DFT results

Within LAK on r2SCAN geometries, an In atom (bonded to 6 O; to 5 O without the defect; 2.10 Å from the defect) at an O vacancy (charge +2; the missing O was bonded to 3 In and 1 Zn; nearest metals Zn at 1.9 Å, In at 2.1 Å, In at 2.4 Å, In at 2.9 Å and In at 3.3 Å) in a-InZnO (In:Zn = 2:1) (remark: such values missed their lab check, which had only other elements; a learned potential made the glass; includes a lasting rearrangement of the glass) is found to have a ¹¹⁵In quadrupolar coupling constant C_Q of -56 MHz.
An In atom (bonded to 4 O; to 5 O without the defect; 2.50 Å from the defect) at an O vacancy (charge 0; the missing O was bonded to 2 In and 1 Zn; nearest metals In at 1.8 Å, Zn at 2.1 Å, In at 2.5 Å, Ga at 3.1 Å and Ga at 3.6 Å) in InGaZnO$_{4}$ (amorphous, low density, 5.24 g/cm³) was studied in LAK on r2SCAN geometries (remark: such values missed their lab check, which had only other elements; a learned potential made the glass), where its ¹¹⁵In quadrupolar coupling constant C_Q equals -266 MHz.
Within LAK on r2SCAN geometries, an In atom (bonded to 5 O at 2.08 to 2.29 Å) in In-Ga-Zn oxide (amorphous, 3:1:2 metal atomic ratio) (quenched sample no. 1, free of defects) (remark: such values missed their lab check, which had only other elements; a learned potential made the glass) is found to have a ¹¹⁵In quadrupolar coupling constant C_Q of 246 MHz.
Within DFT-r2SCAN, an In atom (bonded to 5 O at 2.09 to 2.27 Å) in In-Ga-Zn oxide (amorphous, 5:1:3 metal atomic ratio) (quenched sample no. 1, free of defects) (remark: such values missed their lab check, which had only other elements; a learned potential made the glass; the sign means little, as η is near 1) is found to have a ¹¹⁵In quadrupolar coupling constant C_Q of 221 MHz and an electric field gradient asymmetry parameter of 0.90.
An In atom (bonded to 6 O at 2.12 to 2.31 Å) in In-Ga-Zn oxide (amorphous, 4:2:3 metal atomic ratio) (quenched sample no. 3, free of defects) was studied in DFT-r2SCAN (remark: such values missed their lab check, which had only other elements; a learned potential made the glass), where its ¹¹⁵In quadrupolar coupling constant C_Q equals 111 MHz and its electric field gradient asymmetry parameter equals 0.20.
Within r2SCAN with semicore states, an In atom (bonded to 6 O at 2.06 to 2.60 Å) in a-InGaO (In:Ga = 3:1) (quenched sample no. 4, free of defects) (remark: such values missed their lab check, which had only other elements; a learned potential made the glass) is found to have a ¹¹⁵In quadrupolar coupling constant C_Q of 253 MHz.
Within HSE06 on r2SCAN geometries, an In atom (bonded to 5 O; 3.32 Å from the defect) at interstitial H (charge +1; as a hydroxyl; nearest metals In at 2.5 Å, In at 2.6 Å, In at 2.9 Å, In at 3.1 Å and In at 3.3 Å) in In$_{2}$O$_{3}$ (amorphous) (remark: such values missed their lab check, which had only other elements; a learned potential made the glass; the structure isn't a minimum in HSE06) is found to have a ¹¹⁵In quadrupolar coupling constant C_Q of -130 MHz.
An In atom (bonded to 6 O; 3.53 Å from the defect) (the lower in coupling of 2 such) at interstitial H (charge -1; as H on metal; nearest metals Ga at 1.6 Å, In at 1.8 Å, Ga at 3.3 Å, In at 3.3 Å and In at 3.5 Å) in a-InGaO (In:Ga = 1:1) was studied in DFT-r2SCAN (remark: such values missed their lab check, which had only other elements; a learned potential made the glass; usually not the lowest form at this charge; includes a lasting rearrangement of the glass), where its ¹¹⁵In quadrupolar coupling constant C_Q equals -317 MHz and its electric field gradient asymmetry parameter equals 0.17.
Within HSE06 on r2SCAN geometries, an In atom (bonded to 6 O; to 5 O without the defect; 2.94 Å from the defect) at an O vacancy (charge +2; the missing O was bonded to 4 In; nearest metals In at 2.1 Å, In at 2.3 Å, In at 2.7 Å, In at 2.9 Å and In at 3.2 Å) in In-Ga-Zn oxide (amorphous, 10:1:1 metal atomic ratio) (remark: such values missed their lab check, which had only other elements; a learned potential made the glass) is found to have a ¹¹⁵In quadrupolar coupling constant C_Q of -233 MHz.
An In atom (bonded to 5 O; 3.90 Å from the defect) at an O vacancy (charge +2; the missing O was bonded to 1 In and 2 Ga; nearest metals In at 1.9 Å, Ga at 2.0 Å, Ga at 2.1 Å, In at 3.3 Å and In at 3.4 Å) in amorphous In-Ga oxide (In:Ga = 1:2) was studied in DFT-r2SCAN (remark: such values missed their lab check, which had only other elements; a learned potential made the glass; includes a lasting rearrangement of the glass), where its ¹¹⁵In quadrupolar coupling constant C_Q equals 263 MHz and its electric field gradient asymmetry parameter equals 0.13.
An In atom (bonded to 5 O at 2.04 to 2.23 Å) in In-Ga-Zn oxide (amorphous, 1:1:2 metal atomic ratio) (quenched sample no. 6, free of defects) was studied in HSE06 on r2SCAN geometries (remark: such values missed their lab check, which had only other elements; a learned potential made the glass), where its ¹¹⁵In quadrupolar coupling constant C_Q equals -240 MHz.
An In atom (bonded to 5 O; 3.57 Å from the defect) at interstitial H (charge -1; as a hydroxyl; nearest metals In at 2.4 Å, In at 2.5 Å, In at 2.9 Å, Ga at 2.9 Å and Ga at 3.3 Å) in In-Ga-Zn oxide (amorphous, 3:1:1 metal atomic ratio) was studied in DFT-r2SCAN (remark: such values missed their lab check, which had only other elements; a learned potential made the glass; metals trap two of the electrons, and in HSE06 such forms are almost never as stable as charge +1), where its ¹¹⁵In quadrupolar coupling constant C_Q equals 148 MHz and its electric field gradient asymmetry parameter equals 0.57.